DFT results

Formula	Symmetry	System	Theory	Remark	Mean outward shift of the defect site's first shell of neighbours [Å]	Largest shift of a host atom [Å]
Cu3SbTe4	I-42m	neutral Cu monovacancy (V_Cu) (site 1 of 2), 40 atoms per supercell	r2SCAN meta-GGA	-	-0.036	0.053
Al3MnY3Ge2	P-62m	neutral Al monovacancy (V_Al), 27 atoms per supercell	r2SCAN meta-GGA	not the ground state	0.031	0.103
low cordierite Al4Mg2Si5O18	-	neutral Al-on-Mg antisite (Al_Mg), 58 atoms per supercell	r2SCAN meta-GGA	-	-0.142	0.167
InTl2Fr	P21/m	neutral Tl monovacancy (V_Tl) (site 2 of 2), 32 atoms per supercell	DFT (PBEsol)	-	-0.254	1.362
Mo3WS4Se2Te2	P3m1	neutral Mo monovacancy (V_Mo) (next to 6 Te), 36 atoms per supercell	r2SCAN+D3(BJ)	-	-0.078	0.111
Mo2WTaC4	P3m1	neutral Ta monovacancy (V_Ta), 32 atoms per supercell	r2SCAN meta-GGA	-	0.084	0.100
TiSi5C6	R3	neutral C-on-Si antisite (C_Si) (site 1 of 3), 48 atoms per supercell	r2SCAN meta-GGA	-	-0.210	0.233
Al2PtRu	P4/mmm	neutral Pt-on-Al antisite (Pt_Al), 32 atoms per supercell	r2SCAN meta-GGA	-	0.060	0.073